Simulation summary

Within PBEsol+D3(BJ), C20H14N2S6 (P21/c) is found to have a theoretical smallest direct gap of 0.845 eV.
Cd2HgZnS4 (Pm, monoclinic) (+1.5% isotropic strain within the (001) plane) was studied in SevenNet-l3i5+D3(BJ) (machine-learned potential), where its volume equals 24 Å³/atom.
Y3PSb2 (P-3m1) (+0.75% biaxial strain in the (0001) plane) was studied in PBEsol, where its density of states within about 0.2 eV of the Fermi level equals 0.178 states/eV per atom, its energy relative to the unstrained cell equals 0.914 meV/atom and its mean in-plane stress, positive in tension equals 0.783 GPa.
Within mBEEF, C4H9PO4Te (Pc, monoclinic) (remark: doubtful: it includes the strain energy of another functional's geometry) is found to have a formation energy of -0.5 eV/atom.
DySH (P-6m2, hexagonal) was studied in SCAN+rVV10, where its volume equals 15 Å³/atom.
Pt2P (I4/mcm) (on the lattice of Ni2P) was studied in HSE06, where its theoretical band gap equals 0.0 eV.
Li5BiO5 (C2/m, monoclinic) was studied in r2SCAN, where its formation energy equals -1.8 eV/atom.
Within HSE06, ZrCu2Si (P63/mmc) is found to have a density of states within about 0.2 eV of the Fermi level of 0.099 states/eV per atom.
MoCo2Pt (I4/mmm, tetragonal) was studied in MACE-MPA-0 (machine-learned potential), where its elastic constant C44 equals 177.2 GPa, its Poisson's ratio (Hill average) equals 0.287, its longitudinal speed of sound in a polycrystal equals 5.856 km/s, its transverse speed of sound in a polycrystal equals 3.200 km/s and its elastic Debye temperature equals 452.3 K.
CdSeO4 (Pmn21, orthorhombic) (lattice fixed to that of CdSO4) was studied in PBEsol, where its static dielectric constant equals 9.
Within PET-OMat-S (machine-learned potential), Sr4Pd2Au (R3m, rhombohedral) (75% unlike-species pairs, R3m ordering) is found to have a formation energy of -0.6 eV/atom.
Within r2SCAN+D3(BJ), Cs2HfO3 (P21/c) is found to have a volume of 25 Å³/atom.
U2Co3Al (P63/mmc, hexagonal) was studied in PBEsol, where its lattice constant a equals 5.054 Å, its lattice constant c equals 7.581 Å, its density equals 13.46 g/cm³ and its mean distance to the nearest neighbour equals 2.512 Å. When U2Co3Al (P63/mmc) is measured, a = 5.12, c = 7.693 Å (MgZn2 type) and the density is 12.97 g/cm³ (MgZn2 type, X-ray density).
C11H20N2Se3 (P1) was studied in HSE06+D3(BJ), where its theoretical band gap equals 2.7 eV.
Within revTPSS, C15 TaCo2 (Fd-3m, cubic) is found to have a net magnetic moment of 0.2 μB/atom.
Ca2MnI6 (R-3, rhombohedral) was studied in DD-RSH-CAM, where its net magnetic moment equals 0.6 μB/atom.
MgCo2Cd (P4/mmm, tetragonal) was studied in PBEsol (remark: not the ground state), where its density equals 7.515 g/cm³, its mean distance to the nearest neighbour equals 2.699 Å, its lattice constant a equals 3.816 Å, its lattice constant c equals 3.862 Å and its mean distance from the Cd site to its 14 nearest neighbours equals 2.868 Å.
CaTiF6 (Fm-3m) (+2% biaxial strain in the (001) plane, other dimensions held) was studied in PBEsol, where its energy relative to the unstrained cell equals 6.715 meV/atom and its mean in-plane stress, positive in tension equals 2.914 GPa.
Within HSE06, NiAs-type MgTe (+3% isotropic strain within the (0001) plane) is found to have a mean electron effective mass of 0.27 m_e.
Al3Sc2In2N7 (I4/mmm) (-1.5% biaxial strain in the (001) plane) was studied in PBEsol, where its mean electron effective mass equals 0.24 m_e.
AgCu3Al6 (P3m1, trigonal) was studied in mBEEF, where its volume equals 15 Å³/atom.
Within revM06, Cu2ZnSnS4 (I-4, tetragonal) (-2.4% [110] uniaxial strain) is found to have a theoretical smallest direct gap of 3.171 eV.
Within HSE06, Sc2Te3 (Fddd) (+1.2% shear strain between [100] and [001]) is found to have a theoretical smallest direct gap of 0.684 eV, an energy relative to the unstrained cell of 0.383 meV/atom and a shear stress of 0.341 GPa.
TiVO4 (I-4m2, tetragonal) was studied in LDA (remark: doubtful: it includes the strain energy of another functional's geometry), where its formation energy equals -3.2 eV/atom.
Within PET-OMat-S (machine-learned potential), MnCo5Ga2 (I4/mmm, tetragonal) (-2% isotropic strain within the (110) plane) is found to have a volume of 12 Å³/atom.
GaAl4PAs4 (Imm2, orthorhombic) was studied in PBEsol (remark: doubtful), where its mean electron effective mass equals 0.32 m_e.
Cu2TiSe2Te (Imm2) (+3% biaxial strain in the (001) plane) was studied in r2SCAN, where its hole mass (harmonic mean over directions) equals 0.545 m_e, its energy relative to the unstrained cell equals 7.494 meV/atom and its mean in-plane stress, positive in tension equals 1.771 GPa.
Within LDA, VHf3S4Te4 (P3m1, trigonal) is found to have a density of states within about 0.4 eV of the Fermi level of 0.427 states/eV per atom, a spin polarisation near the Fermi level of 29.24 % and a largest spin moment on one atom of 1.366 μB.
Within SOGGA, ZrVCu2Ge4 (P4mm, tetragonal) is found to have a density of states within about 0.2 eV of the Fermi level of 0.286 states/eV per atom.
Within rev-vdW-DF2, Nb2CSb MAX phase is found to have a volume of 16 Å³/atom.
Mg2Ni3Si Laves phase (-1% [0001] uniaxial strain) was studied in r2SCAN, where its volume equals 13 Å³/atom.
KBiSTe (Cm, monoclinic) was studied in PET-OMAD-S+D3(BJ) (machine-learned potential), where its bulk modulus equals 27 GPa.